Formula & Symmetry & Method & Theoretical band gap [eV] \\
\hline
monoclinic RbNaSb2S4 & C2, no. 5 & HSE06 & 2.30 \\
monoclinic CsNaNb2O6 & Pm, no. 6 & TPSSh & 2.66 \\
hexagonal Ca3ZnAl3Sn2 & P-62m, no. 189 & HSE06 & 0.00 \\
orthorhombic TiRuW2N4 & Pmm2, no. 25 & HSE06 & 0.00 \\